DFT results

r2SCAN+rVV10 predicts that Cu<sub>7</sub>Te<sub>4</sub> (No. 164) has a calculated E<sub>g</sub> of 0.00 eV.